First-principles data

At the r²SCAN+rVV10 level, a neutral missing S atom in BiInS (C2/m, monoclinic) (S-rich chemical potentials) shows a unrelaxed formation energy of 2.99 eV and a change of net moment of 0.0 μB.
At the r2SCAN meta-GGA level, a neutral missing Rh atom in γ-Rh2Zn11 (Rh-rich chemical potentials) shows a unrelaxed formation energy of 2.17 eV and a change of net moment of 0.0 μB.